DFT results

SrGeOsO5 (C2/c) | r²SCAN | density ρ 6.87 g/cm3 | energy above the convex hull of competing phases 34 meV per atom | energy of cohesion 5.44 eV atom⁻¹